Pm-3m TbHg(100) on P63/m Si3N4(10-10)
functional: r2SCAN+rVV10
shortest distance across: 2.24 Å
interface dipole: -1.50 eV

P4/nmm HfSiS(001) on I4/mmm NbGa3(001)
functional: r2SCAN+rVV10
work of separation: 0.77 J/m²
shortest distance across: 2.48 Å
contact potential: 0.29 eV